Computed values

formula	case	theory	remark	result
amorphous InGaZnO4 cooled from the melt at 3 K/ps	In atom (bonded to 5 O; 3.83 Å from the defect) at an O vacancy holding one H (charge +1; as H on metal; the missing O was bonded to 3 Ga; nearest metals Ga at 1.6 Å, Ga at 2.1 Å, Ga at 2.7 Å, Ga at 2.8 Å and In at 3.3 Å)	r2SCAN	not checked against measurements; a learned potential made the glass; includes a lasting rearrangement of the glass; without the cell's charged background, about 0.2 eV higher per unit of positive charge; with the core hole its sign may differ	initial-state In 1s core-level binding energy shift relative to the In average in the defect-free film -0.06 eV; initial-state indium 1s core-electron binding energy minus that of the same atom without the defect -0.07 eV
amorphous indium gallium zinc oxide with an atomic ratio of In:Ga:Zn = 1:1:4	In atom (neighbours O at 2.04, 2.14, 2.15, 2.18 and 2.19 Å; nearest metal Zn at 3.13 Å), sample 3, generated by quenching, no defect introduced	r2SCAN	not checked against measurements; a learned potential made the glass	initial-state In 1s core-level binding energy shift relative to the In average in the defect-free film -0.28 eV